Compound	System	Method	Remark	Result
amorphous InGaZnO4 of low density (5.24 g/cm³)	O atom (bonded to 1 Ga and 2 Zn at 1.83 to 1.95 Å), defect-free, quenched sample 4	r²SCAN with semicore states	such values missed their lab check; a learned potential made the glass	¹⁷O quadrupole coupling C_Q (eQV_zz/h) 5.09 MHz
amorphous Ga-Zn oxide (Ga:Zn = 1:2)	O atom (bonded to 1 Ga and 2 Zn; 3.63 Å from the defect) at an O vacancy holding two H (charge 0; as two H on metals; the missing O was bonded to 1 Ga and 3 Zn; nearest metals Zn at 1.6 Å, Ga at 1.9 Å, Zn at 1.9 Å, Zn at 3.0 Å and Zn at 3.2 Å)	r²SCAN	such values missed their lab check; a learned potential made the glass	¹⁷O quadrupole coupling C_Q (eQV_zz/h) 3.74 MHz; EFG tensor asymmetry 0.51
amorphous In-Ga oxide (In:Ga = 1:5)	O atom (bonded to 3 Ga; 2.79 Å from the defect) at interstitial H (charge -1; as H on metal; nearest metals Ga at 1.6 Å, In at 2.5 Å, Ga at 3.0 Å, Ga at 3.2 Å and Ga at 3.5 Å)	r²SCAN	such values missed their lab check; a learned potential made the glass; usually not the lowest form at this charge	¹⁷O quadrupole coupling C_Q (eQV_zz/h) 5.66 MHz; EFG tensor asymmetry 0.39
amorphous In-Zn-O with In:Zn = 5:1	O atom (bonded to 4 In; 3.78 Å from the defect) at interstitial H (charge -1; as a hydroxyl; nearest metals Zn at 2.5 Å, In at 2.6 Å, In at 2.8 Å, In at 2.9 Å and In at 2.9 Å)	HSE06 on r²SCAN geometries	such values missed their lab check; a learned potential made the glass; it may ionize in a larger cell; metals trap two of the electrons, and in HSE06 such forms are almost never as stable as charge +1; includes a lasting rearrangement of the glass	¹⁷O quadrupole coupling C_Q (eQV_zz/h) 3.01 MHz
non-crystalline In–Ga–Zn oxide with [In]:[Ga]:[Zn] = 5:1:3	O atom (of a hydroxyl; neighbours In at 2.13 Å (which has 6 O), In at 2.15 Å (4 O), In at 2.31 Å (5 O); H at 0.992 Å; 0.99 Å from the defect) at interstitial H (charge -1; as a hydroxyl; nearest metals Ga at 2.4 Å, In at 2.4 Å, In at 2.7 Å, Ga at 2.9 Å and In at 2.9 Å)	LAK on r²SCAN geometries	such values missed their lab check; a learned potential made the glass; the structure isn't a minimum in HSE06; metals trap two of the electrons, and in HSE06 such forms are almost never as stable as charge +1; includes a lasting rearrangement of the glass	¹⁷O quadrupole coupling C_Q (eQV_zz/h) -4.73 MHz; EFG tensor asymmetry 0.60
amorphous In-Ga-Zn oxide (In:Ga:Zn = 3:1:2)	O atom (bonded to 2 In, 1 Ga and 1 Zn; to 1 In, 1 Ga and 1 Zn without the defect; 2.36 Å from the defect) at interstitial H (charge +1; as a hydroxyl; nearest metals Zn at 2.5 Å, Ga at 2.5 Å, In at 2.6 Å, In at 2.8 Å and In at 2.9 Å)	LAK on r²SCAN geometries	such values missed their lab check; a learned potential made the glass	¹⁷O quadrupole coupling C_Q (eQV_zz/h) 2.46 MHz
amorphous In-Zn-O with In:Zn = 1:3	O atom (bonded to 1 In and 3 Zn; 2.53 Å from the defect) at interstitial H (charge -1; as H on metal; nearest metals Zn at 1.6 Å, Zn at 1.8 Å, In at 2.2 Å, Zn at 2.6 Å and Zn at 3.4 Å)	HSE06 on r²SCAN geometries	such values missed their lab check; a learned potential made the glass; usually not the lowest form at this charge; includes a lasting rearrangement of the glass	¹⁷O quadrupole coupling C_Q (eQV_zz/h) 1.18 MHz
amorphous In-Ga-Zn oxide (In:Ga:Zn = 1:4:1)	O atom (bonded to 3 Ga and 1 Zn; 3.21 Å from the defect) at an O vacancy holding two H (charge +2; as one H on metal and a hydroxyl; the missing O was bonded to 1 In and 2 Ga; nearest metals Ga at 1.6 Å, Ga at 2.0 Å, In at 2.6 Å, Ga at 3.2 Å and Ga at 3.3 Å)	HSE06 on r²SCAN geometries	such values missed their lab check; a learned potential made the glass	¹⁷O quadrupole coupling C_Q (eQV_zz/h) 0.71 MHz
non-crystalline In–Ga–Zn oxide with [In]:[Ga]:[Zn] = 2:1:2	O atom (bonded to 3 In and 1 Ga at 1.92 to 2.45 Å), defect-free, quenched sample 1	r²SCAN with semicore states	such values missed their lab check; a learned potential made the glass	¹⁷O quadrupole coupling C_Q (eQV_zz/h) 3.13 MHz
non-crystalline In–Ga–Zn oxide with [In]:[Ga]:[Zn] = 4:2:3	O atom (bonded to 1 Ga and 3 Zn; 3.11 Å from the defect) at an O vacancy holding one H (charge +1; as H on metal; the missing O was bonded to 1 In, 1 Ga and 2 Zn; nearest metals Zn at 1.9 Å, Zn at 2.0 Å, Ga at 2.9 Å, Ga at 3.0 Å and In at 3.7 Å)	r²SCAN	such values missed their lab check; a learned potential made the glass; includes a lasting rearrangement of the glass	¹⁷O quadrupole coupling C_Q (eQV_zz/h) 4.94 MHz; EFG tensor asymmetry 0.60
amorphous In-Ga-Zn oxide (In:Ga:Zn = 2:1:1)	O atom (bonded to 3 In and 1 Zn; 2.79 Å from the defect) at interstitial H (charge +1; as a hydroxyl; nearest metals Zn at 2.4 Å, In at 2.6 Å, Zn at 2.6 Å, Ga at 2.7 Å and In at 2.8 Å)	HSE06 on r²SCAN geometries	such values missed their lab check; a learned potential made the glass; includes a lasting rearrangement of the glass	¹⁷O quadrupole coupling C_Q (eQV_zz/h) 1.55 MHz
amorphous In-Ga-Zn oxide (In:Ga:Zn = 5:1:6)	O atom (bonded to 2 In and 2 Zn at 2.00 to 2.19 Å), defect-free, quenched sample 2	r²SCAN with semicore states	such values missed their lab check; a learned potential made the glass; the sign means little, as η is near 1	¹⁷O quadrupole coupling C_Q (eQV_zz/h) 3.21 MHz
non-crystalline In–Ga–Zn oxide with [In]:[Ga]:[Zn] = 1:3:6	O atom (neighbours Ga at 1.90 Å (which has 4 O), Zn at 1.96 Å (3 O), Zn at 2.03 Å (5 O), Zn at 2.07 Å (3 O); 2.93 Å from the defect) at an O vacancy (charge 0; the missing O was bonded to 1 Ga and 3 Zn; nearest metals Ga at 1.6 Å, Zn at 1.6 Å, Zn at 1.9 Å, Zn at 2.5 Å and Zn at 3.3 Å)	HSE06 on r²SCAN geometries	such values missed their lab check; a learned potential made the glass	¹⁷O quadrupole coupling C_Q (eQV_zz/h) 3.22 MHz; EFG tensor asymmetry 0.73
a-Ga2O3	O atom (bonded to 3 Ga at 1.84 to 1.93 Å), defect-free, quenched sample 3	r²SCAN	such values missed their lab check; a learned potential made the glass	¹⁷O quadrupole coupling C_Q (eQV_zz/h) 5.12 MHz; EFG tensor asymmetry 0.57
amorphous In-Ga-O with In:Ga = 3:1	O atom (bonded to 3 In and 1 Ga at 1.98 to 2.54 Å), defect-free, quenched sample 1	LAK on r²SCAN geometries	such values missed their lab check; a learned potential made the glass	¹⁷O quadrupole coupling C_Q (eQV_zz/h) 2.18 MHz
non-crystalline In–Ga–Zn oxide with [In]:[Ga]:[Zn] = 1:1:2	O atom (bonded to 1 In and 2 Ga; 2.69 Å from the defect) at an O vacancy (charge +2; the missing O was bonded to 2 Ga and 1 Zn; nearest metals Ga at 1.7 Å, Zn at 1.9 Å, Ga at 1.9 Å, Zn at 3.3 Å and In at 3.3 Å)	LAK on r²SCAN geometries	such values missed their lab check; a learned potential made the glass; the structure isn't a minimum in HSE06; includes a lasting rearrangement of the glass	¹⁷O quadrupole coupling C_Q (eQV_zz/h) 5.82 MHz
non-crystalline In–Ga–Zn oxide with [In]:[Ga]:[Zn] = 1:2:1	O atom (bonded to 1 In, 1 Ga and 1 Zn; to 2 In, 1 Ga and 1 Zn without the defect; 3.72 Å from the defect) at an O vacancy holding one H (charge +1; as H on metal; the missing O was bonded to 1 In and 2 Ga; nearest metals Ga at 1.9 Å, In at 2.0 Å, Ga at 2.9 Å, In at 3.1 Å and Zn at 3.3 Å)	r²SCAN	such values missed their lab check; a learned potential made the glass; includes a lasting rearrangement of the glass; the sign means little, as η is near 1	¹⁷O quadrupole coupling C_Q (eQV_zz/h) 2.57 MHz; EFG tensor asymmetry 0.95
non-crystalline In–Ga–Zn oxide with [In]:[Ga]:[Zn] = 2:2:1	O atom (bonded to 2 In and 1 Zn; 3.84 Å from the defect) at interstitial H (charge -1; as a hydroxyl; nearest metals Zn at 2.4 Å, Zn at 2.5 Å, In at 2.8 Å, In at 2.9 Å and In at 2.9 Å)	r²SCAN	such values missed their lab check; a learned potential made the glass; metals trap two of the electrons, and in HSE06 such forms are almost never as stable as charge +1; includes a lasting rearrangement of the glass	¹⁷O quadrupole coupling C_Q (eQV_zz/h) -3.83 MHz; EFG tensor asymmetry 0.78
amorphous Ga-Zn oxide (Ga:Zn = 5:1)	O atom (bonded to 3 Ga at 1.79 to 1.91 Å), defect-free, quenched sample 2	r²SCAN with semicore states	such values missed their lab check; a learned potential made the glass	¹⁷O quadrupole coupling C_Q (eQV_zz/h) 5.17 MHz
amorphous In-Ga-Zn oxide (In:Ga:Zn = 4:1:1)	O atom (bonded to 3 In and 1 Zn at 2.01 to 2.23 Å), defect-free, quenched sample 3	r²SCAN	such values missed their lab check; a learned potential made the glass	¹⁷O quadrupole coupling C_Q (eQV_zz/h) 3.41 MHz; EFG tensor asymmetry 0.23
amorphous In2O3	O atom (bonded to 4 In; to 3 In without the defect; 2.67 Å from the defect) at interstitial H (charge -1; as H on metal; nearest metals In at 2.0 Å, In at 2.0 Å, In at 2.6 Å, In at 2.8 Å and In at 3.4 Å)	HSE06 on r²SCAN geometries	such values missed their lab check; a learned potential made the glass; usually not the lowest form at this charge	¹⁷O quadrupole coupling C_Q (eQV_zz/h) 2.01 MHz
amorphous In-Ga-Zn oxide (In:Ga:Zn = 2:1:3)	O atom (bonded to 1 Ga and 2 Zn; 3.12 Å from the defect) at an O vacancy (charge 0; the missing O was bonded to 2 In, 1 Ga and 1 Zn; nearest metals In at 1.9 Å, In at 2.2 Å, Ga at 2.4 Å, Zn at 3.0 Å and Zn at 3.4 Å)	HSE06 on r²SCAN geometries	such values missed their lab check; a learned potential made the glass; includes a lasting rearrangement of the glass	¹⁷O quadrupole coupling C_Q (eQV_zz/h) 3.10 MHz
amorphous Ga-Zn oxide (Ga:Zn = 2:1)	O atom (bonded to 1 Ga and 2 Zn; 3.79 Å from the defect) at an O vacancy holding two H (charge +2; as one H on metal and a hydroxyl; the missing O was bonded to 3 Ga; nearest metals Ga at 1.6 Å, Ga at 2.0 Å, Ga at 2.3 Å, Zn at 3.1 Å and Ga at 3.2 Å)	r²SCAN	such values missed their lab check; a learned potential made the glass	¹⁷O quadrupole coupling C_Q (eQV_zz/h) 5.34 MHz; EFG tensor asymmetry 0.20
non-crystalline In–Ga–Zn oxide with [In]:[Ga]:[Zn] = 3:2:1	O atom (bonded to 2 In, 1 Ga and 1 Zn; 2.64 Å from the defect) at an O vacancy holding one H (charge +1; as H on metal; the missing O was bonded to 2 In and 1 Zn; nearest metals In at 1.9 Å, Zn at 2.3 Å, In at 2.6 Å, Ga at 2.9 Å and Ga at 3.3 Å)	r²SCAN	such values missed their lab check; a learned potential made the glass; includes a lasting rearrangement of the glass	¹⁷O quadrupole coupling C_Q (eQV_zz/h) -3.64 MHz; EFG tensor asymmetry 0.67
amorphous In-Ga-O with In:Ga = 1:1	O atom (of a hydroxyl; neighbours In at 2.24 Å (which has 6 O), In at 2.28 Å (5 O), In at 2.29 Å (6 O); H at 0.976 Å; 0.98 Å from the defect) at interstitial H (charge -1; as a hydroxyl; nearest metals In at 2.6 Å, In at 2.7 Å, Ga at 2.8 Å, In at 2.8 Å and In at 3.0 Å)	r²SCAN	such values missed their lab check; a learned potential made the glass; the structure isn't a minimum in HSE06; metals trap two of the electrons, and in HSE06 such forms are almost never as stable as charge +1; includes a lasting rearrangement of the glass	¹⁷O quadrupole coupling C_Q (eQV_zz/h) -5.70 MHz; EFG tensor asymmetry 0.19
amorphous In-Ga-Zn oxide (In:Ga:Zn = 1:3:2)	O atom (bonded to 2 Ga and 1 Zn at 1.84 to 1.93 Å), defect-free, quenched sample 7	r²SCAN with semicore states	such values missed their lab check; a learned potential made the glass	¹⁷O quadrupole coupling C_Q (eQV_zz/h) 5.46 MHz
non-crystalline In–Ga–Zn oxide with [In]:[Ga]:[Zn] = 3:1:1	O atom (bonded to 4 In at 2.14 to 2.21 Å), defect-free, quenched sample 1	r²SCAN	such values missed their lab check; a learned potential made the glass	¹⁷O quadrupole coupling C_Q (eQV_zz/h) 1.11 MHz; EFG tensor asymmetry 0.45